r²SCAN predicts that potassium vanadium oxide (K3VO4) (space group P21/m) has a wavenumber of the most intense Raman band in the region above 50 cm⁻¹ of 844 1/cm, a differential Raman cross-section per unit volume of the most intense peak above 50 cm⁻¹ of 69.3 10⁻⁹ per cm and steradian, a combined scattering efficiency of all Raman peaks above 50 cm⁻¹ (longitudinal optical phonons omitted) of 234.8 10⁻⁹ per cm and steradian, a contribution of the strongest Raman mode to the total peak area above 50 cm⁻¹ (without longitudinal optical modes) of 29 % and a highest Γ-point phonon frequency without LO–TO splitting of 858 1/cm.
r²SCAN predicts that lead tin oxide (PbSnO3) (space group R-3) has a wavenumber of the most intense Raman band in the region above 50 cm⁻¹ of 111 1/cm, a differential Raman cross-section per unit volume of the most intense peak above 50 cm⁻¹ of 545.6 10⁻⁹ per cm and steradian, a combined scattering efficiency of all Raman peaks above 50 cm⁻¹ (longitudinal optical phonons omitted) of 1061.2 10⁻⁹ per cm and steradian, a contribution of the strongest Raman mode to the total peak area above 50 cm⁻¹ (without longitudinal optical modes) of 51 % and a highest Γ-point phonon frequency without LO–TO splitting of 641 1/cm.
r²SCAN predicts that sodium thallium oxide (NaTlO2) (space group R-3m) has a wavenumber of the most intense Raman band in the region above 50 cm⁻¹ of 223 1/cm, a differential Raman cross-section per unit volume of the most intense peak above 50 cm⁻¹ of 1080.6 10⁻⁹ per cm and steradian, a combined scattering efficiency of all Raman peaks above 50 cm⁻¹ (longitudinal optical phonons omitted) of 1947.0 10⁻⁹ per cm and steradian, a contribution of the strongest Raman mode to the total peak area above 50 cm⁻¹ (without longitudinal optical modes) of 55 % and a highest Γ-point phonon frequency without LO–TO splitting of 436 1/cm.